First-principles data

AgCu3O2 (space group R-3m), (0001) surface, 9.4 Å film by PW91+U (remark: doubtful: it includes the strain energy of another functional's geometry) -> surface energy σ 0.31 J/m²
tetragonal ZrCuSi2(100) slab (space group No. 129), thickness t = 5.5 Å by PET-MAD-S 1.6 (machine-learned potential) -> surface energy σ 2.07 J/m²
rock-salt ZnO(110) slab (space group No. 225), thickness t = 10.7 Å by r2SCAN (remark: doubtful: it includes the strain energy of another functional's geometry) -> surface energy σ 1.78 J/m²
monoclinic BiSb3Se2Te4(010) slab (space group No. 8), thickness t = 4.2 Å by LDA (remark: doubtful: it includes the strain energy of another functional's geometry) -> surface energy σ 0.30 J/m²
cubic MoTi(110) slab (space group No. 221), thickness t = 8.8 Å by PBEsol -> surface energy σ 2.26 J/m²
antifluorite Li2O(111) slab, thickness t = 5.3 Å by SevenNet-0 (machine-learned potential) -> surface energy σ 0.48 J/m²
hexagonal InCu2Sb(11-20) slab (space group No. 187), thickness t = 8.4 Å by AM05 -> surface energy σ 1.04 J/m²
rhombohedral In2O3(0001) slab, thickness t = 9.8 Å by PBE -> surface energy σ 1.03 J/m²
B2 TiZn(110) slab (space group No. 221), thickness t = 11.0 Å by PBEsol -> surface energy σ 2.13 J/m²
orthorhombic CaMgF4(010) slab (space group No. 65), thickness t = 3.6 Å by PET-MAD-S 1.6 (machine-learned potential) -> surface energy σ 0.80 J/m²
OsRhAl2 (space group Fm-3m), (110) surface, 8.4 Å film by PBE (remark: doubtful: it includes the strain energy of another functional's geometry) -> surface energy σ 2.27 J/m²
monoclinic Hf2ZrMoC4(010) slab (space group No. 12), thickness t = 8.1 Å by PBEsol (remark: doubtful: it includes the strain energy of another functional's geometry) -> surface energy σ 3.32 J/m²
trigonal TaMoCN(11-20) slab (space group No. 156), thickness t = 7.3 Å by r2SCAN -> surface energy σ 2.77 J/m²
FeB-type HfSi (space group Pnma), (100) surface, 6.8 Å film by MACE-MPA-0 (machine-learned potential) -> surface energy σ 2.26 J/m²
tetragonal TiTaRuCo(110) slab (space group No. 99), thickness t = 8.6 Å by LDA (remark: doubtful: it includes the strain energy of another functional's geometry) -> surface energy σ 2.68 J/m²
monoclinic WP2(100) slab, thickness t = 3.7 Å by PBEsol -> surface energy σ 1.76 J/m²
cubic Ba2CaOsO6(110) slab (space group No. 225), thickness t = 6.0 Å by PBE -> surface energy σ 0.86 J/m²
trigonal In3NPAs(11-20) slab (space group No. 156), thickness t = 6.0 Å by PET-MAD-S 1.6 (machine-learned potential) -> surface energy σ 0.59 J/m²
2H-GaSb(11-20) slab, thickness t = 8.6 Å by PBEsol -> surface energy σ 0.49 J/m²
MnP-type NiSi (space group Pnma), (001) surface, 5.6 Å film by PBE -> surface energy σ 1.79 J/m²
rhombohedral SbAs(11-20) slab (space group No. 160), thickness t = 6.1 Å by LDA (remark: doubtful: it includes the strain energy of another functional's geometry) -> surface energy σ 0.73 J/m²
monoclinic MgGeO3(100) slab (space group No. 12), thickness t = 18.5 Å by r2SCAN (remark: doubtful: it includes the strain energy of another functional's geometry) -> surface energy σ 0.45 J/m²
Au (space group I4/mmm), (001) surface, 7.2 Å film by LDA (remark: doubtful: it includes the strain energy of another functional's geometry) -> surface energy σ 1.64 J/m²; vs observed: Au (Fm-3m): mean surface energy = 1.41 J/m² (at melting point, in vacuum, zero creep)
hexagonal Cu3Sn(0001) slab (space group No. 194), thickness t = 8.5 Å by vdW-DF-cx (remark: doubtful: it includes the strain energy of another functional's geometry) -> surface energy σ 1.26 J/m²